Computed values

## anatase-type TiO2 with Ti-site co-doping by 4 Mg and 8 Ta per 12 formula units, most stable ordering identified (P-1), optimized at zero stress, undistorted anatase axes labeled so that a ≤ b
PBEsol results
remark: the same calculation in r2SCAN+rVV10 missed its lab check
soft TO mode frequency for E ∥ a: 74 1/cm
soft-mode frequency ωs in the b direction: 125 1/cm
c-axis soft-mode frequency: 323 1/cm
soft-mode fraction of the ionic dielectric constant along a: 0.16
Δε_soft/ε_ion along b: 0.29
Δε_soft/ε_ion along c: 0.20

## diamond cubic Si in Fd-3m, Ru on Si's site
r2SCAN with HSE06 band edges results
remark: a further charge may be stable
only stable charge state: 0.00 e

## reaction between 1 mol of MoOCl4 gas and 4/3 mol of NH3 gas giving 1 mol of solid Mo, 2/3 mol of N2 gas, 1/2 mol of O2 gas and 4 mol of HCl gas
RPBE//rev-vdW-DF2 results
remark: this method missed its lab check, putting depositions too far uphill
reaction energy from total electronic energies: 4.11 eV
ΔrG at 200 °C, pi = 1 bar for every gas: 1.90 eV
ΔrG at 300 °C, pi = 1 bar for every gas: 1.52 eV
ΔrG at 400 °C, pi = 1 bar for every gas: 1.15 eV

## (Mg, Sn)-codoped w-AlN with Mg on 8.33% and Sn on 8.33% of cation sites, fully relaxed Al40Mg4Sn4N48 supercell, one special quasi-random structure
LDA results
remark: the same calculation in r2SCAN+rVV10 missed its lab check
high-frequency dielectric constant perpendicular to the c axis: 4.73
extraordinary component of the high-frequency dielectric tensor, E ∥ c: 5.02

## atomic C on the Al-terminated θ-CuAl2(001) surface, C areal density 1.4 nm⁻², minimum-energy site
rev-vdW-DF2 results
maximal displacement magnitude among host atoms: 0.48 Å
elastic strain energy stored in the host lattice: 0.63 eV

## a-InGaZnO4 with an OH site density of 6.9 sites/nm², reaction HfCl4 → HfCl3* + Cl* at a full inhibitor layer of aniline (bound by aniline + OH* → C6H6N* + H2O; 4.3 per nm²), 1.16 nm² slab cell, gas phase at 10 Pa
transition-state theory on HSE06-D3(BJ)//r2SCAN+rVV10 results
remark: not checked against measurements; an unconfirmed saddle; one patch of a glass that a learned potential made; the product can fall back, so it assumes a further step that takes 1 s; the slab has a lower form; with estimated vibrations
log₁₀ of the net reaction rate per surface site (s⁻¹) at 150 °C, side reactions ignored: -17.0
log₁₀ of the net reaction rate per surface site (s⁻¹) at 250 °C, side reactions ignored: -16.4
log₁₀ of the net reaction rate per surface site (s⁻¹) at 350 °C, side reactions ignored: -16.0

## gaseous IrBr(CO)3⁻, doublet, anion of: bromotricarbonyliridium
ωB97X-D3(BJ) results
Ir–Br distance: 2.554 Å
minimum center–ligand bond length r(Ir–C): 1.843 Å
longest Ir–C distance from the central atom to a ligand: 1.916 Å
Br-Ir-C bond angle (min.): 90 degrees
largest Br–Ir–C bond angle: 158 degrees
smallest C–Ir–C bond angle: 94 degrees

## zinc-blende boron nitride, Na_B, q = -2, without phonon-carrier scattering
HSE06 (partly with r2SCAN force constants) + T-matrix and Boltzmann transport results
remark: the same calculation in r2SCAN missed its lab check on dopants that give free carriers; the defect's scattering is probably a little low
lattice thermal conductivity at 300 K for a defect concentration of 1 × 10¹⁷ cm⁻³: 901 W/(m·K)
lattice component of the thermal conductivity at 300 K with 1 × 10¹⁸ defects per cm³: 869 W/(m·K)
κ_lat(300 K) at a defect concentration of 1×10¹⁹ cm⁻³: 708 W/(m·K)
kph (300 K, defect conc. 1e20 cm⁻³): 370 W/(m·K)
κph (T = 300 K, n_def = 1 × 10²¹ cm⁻³): 131 W/(m·K)

## one Pt atom on a perfect, vacancy-free 1H-MoTe2 ML sheet (freestanding)
RPBE on r2SCAN+rVV10 geometries results
remark: not checked against measurements; a trap on the path costs more to leave
out-of-plane migration barrier through the layer from the landing site: 0.90 eV

## pristine Cu(111), ordered monolayer of the phosphonic acid C11H26NO3P (R-PO(OH)2 → RPO3H* + ½ H2, R = 11-aminoundecyl), surface density 4.55 molecules per nm², 1 in each cell
BEEF-vdW on rev-vdW-DF2 geometries results
remark: not checked against measurements
per-molecule reaction energy ΔEr (from the uncoated surface and gaseous reactant, ΔEr < 0 favorable): -1.45 eV
bare-substrate work function: 4.98 eV

## (0001) face of ruthenium with 25% of its hcp hollows filled by oxygen in a 2×2 superstructure, C atom (in C3H9Si; bonded to 3 H and Si; one of 3 alike) of the adsorbed product of the step SiMe3(NMe2) → SiMe3* + NMe2*, surface coverage 0.99 nm⁻²
r2SCAN on r2SCAN+rVV10 geometries results
remark: the product may have lower forms; the hole is probably overscreened in this small cell
net Bader charge of the core-ionized carbon atom, core-hole charge included: -1.42 e
change in adsorbate Bader electron population from the ground state to the core-hole state (overestimates electron transfer): 0.34

## RuAl (ruthenium monoaluminide) in No. 221, Co on Al's site at the top of the slip by [001] on (110)
r2SCAN results
remark: this method probably overstates the magnetism
local magnetic moment on Co in the site adjacent to the fault plane: 2.31 Bohr magnetons
magnetic moment of Co far from the fault: 2.13 Bohr magnetons